| Formula | Space group | Case | Functional | Remark | Result |
|---|---|---|---|---|---|
| intermetallic TaNb₂Au₆Pb₃ | Cmmm, no. 65 | - | DFT-HSE06 | - | density of electronic states g(E) within roughly 0.4 eV on either side of the Fermi level 0.490 states/eV per atom |
| HfCoNiSi₃ (hafnium cobalt nickel silicide) | R3m, no. 160 | under an applied pressure of 6 GPa | DFT-r2SCAN | without LO-TO splitting | maximum zone-center phonon frequency (no LO-TO splitting) 367 1/cm |
| GaAl₂As₂Sb | Imm2, no. 44 | - | DFT-r2SCAN | doubtful | direction-averaged hole mass mh (harmonic mean) 0.209 m0 |
| In₂BiSbSe₄ | P2/m, no. 10 | biaxial ε∥ = +0.8%, (001) plane | DFT-PBEsol | - | energy relative to the unstrained structure 0.696 meV per atom; ⟨σ∥⟩ (tension positive) 0.523 GPa |